Computed values

We ran r2SCAN on monoclinic Sc2Se2S (C2/m) and found that its density is 4.01 g/cm³, its energy above competing phases is 8 meV/atom and its cohesive energy is 5.25 eV/atom.

We ran r2SCAN+U on monoclinic CuV(PO4)2 (P2_1/m) and found that its density is 3.75 g/cm³ and its energy above competing phases is 33 meV/atom.

In the lab, Cu3AsSe4 (I-42m) shows a density of 5.74 g/cm³ (298 K, pycnometric). When orthorhombic Cu3AsSe4 (Pmn2_1) is calculated with r2SCAN, the density is 5.66 g/cm³, the energy above competing phases is 8 meV/atom and the cohesive energy is 3.27 eV/atom.

We ran r2SCAN+rVV10 on monoclinic ordered ZnSnSb1.5P0.5 (C2) and found that its density is 5.53 g/cm³, its energy above competing phases is 21 meV/atom and its cohesive energy is 2.86 eV/atom.

We ran r2SCAN on orthorhombic LaNiSi2 (Cmcm) and found that its density is 5.86 g/cm³, its energy above competing phases is -25 meV/atom, its cohesive energy is 5.31 eV/atom and its states at Fermi level is 0.41 per eV per atom.

When orthorhombic NiGeS (Pca2_1) is calculated with r2SCAN, the density is 6.11 g/cm³, the energy above competing phases is 11 meV/atom and the cohesive energy is 4.24 eV/atom.

When monoclinic Hf2Ni2P3 (C2/m) is calculated with r2SCAN, the density is 9.15 g/cm³, the energy above competing phases is 36 meV/atom, the cohesive energy is 5.68 eV/atom and the states at Fermi level is 0.37 per eV per atom.

Experimentally, BeCr2O4 (Pnma) has a density of 4420 kg/m³, or 4.42 g/cm³. We ran r2SCAN+U on BeCr2O4 (Pnma) and found that its density is 4.63 g/cm³ and its energy above competing phases is -15 meV/atom.